Compound, Space group, Functional, Remark, RPA formation energy [eV atom⁻¹]
Ti4Ga3, "P6/mmm, hexagonal", the RPA on formation and cohesion (on PBEsol's orbitals), from hcp Ti, -0.46